vdW-DF2 run on Bi₂SSeTe (space group P2₁/m) finished: electron effective mass = 0.14 electron masses
r2SCAN+SOC run on ZnIr₂Ti (space group P4/mmm) finished: volume = 14.1 Å³ per atom
r²SCAN run on Al₂Zr (space group P6/mmm) finished: volume = 18.0 Å³ per atom
GGA-PBEsol run on AlGaInSbP₄ (space group Pm) finished: formation energy = -0.12 eV per atom
LDA run on Hf₂SrBa₃SeS₇ (space group P1) (remark: doubtful: it includes the strain energy of another functional's geometry) finished: energy of mixing from Ba3SrHf2S8 and Ba3SrHf2Se8 in the C2 structure = 9.601 meV/atom
GGA-PBEsol run on RhFe₂Cr (space group I4/mmm) (remark: doubtful) finished: formation energy = 0.01 eV per atom
r²SCAN run on chalcopyrite CdSiP₂, (100) plane strained biaxially by +2%, remaining dimensions unchanged finished: mean distance to the nearest neighbour = 2.362 Å, shortest distance from Cd to its first shell of neighbours = 2.600 Å, longest distance from Cd to its first shell of neighbours = 2.604 Å
GGA-PBEsol run on Al₂CdSe₄ (space group Cccm) finished: formation energy = -0.63 eV per atom
rVV10+SOC run on VSn₃S₇Te (space group P3m1), at the lattice parameters of Sn₃ZrS₇Te finished: magnetic moment = 0.10 μB per atom
r²SCAN run on Pd₃Hf (space group Pm-3m) (remark: without LO-TO splitting) finished: highest zone-center phonon = 201 cm⁻¹
r²SCAN run on scheelite-type VLuO₄ (space group I4₁/a), (110) plane strained biaxially by +2.4%, remaining dimensions unchanged finished: mean distance to the nearest neighbour = 1.829 Å, shortest distance from V to its first shell of neighbours = 1.729 Å, longest distance from V to its first shell of neighbours = 1.738 Å
r²SCAN run on Cs3RbNa2Sb2 (space group P3m1) (remark: doubtful) finished: lattice constant c = 12.42 Å
EAM (force field) run on CuCoTa₁₀ (space group C2/m) finished: bulk modulus = 162 GPa
rev-vdW-DF2 run on Bi₂Zn₂SrBa₃Sb₂ (space group Pm) (remark: doubtful: it includes the strain energy of another functional's geometry) finished: formation energy = -0.78 eV per atom
r²SCAN run on MoAs₂ (space group C2/m) finished: bulk modulus = 150 GPa
GGA-PBEsol run on Mg₅SrSb₄ (space group P-3m1) finished: formation energy = -0.56 eV per atom